Formula, System, Method, Total magnetic moment per atom [μB per atom]
TiAg2Al, "slab model of the (110) surface, film thickness ~8 Å", LDA, 0.2